Calculated properties

With r2SCAN+SOC, we obtain for a neutral N vacancy (site 3 of 4) in V2W3CN4 (P3m1) (40-atom cell, from the pure elements) an E_form of 0.30 eV.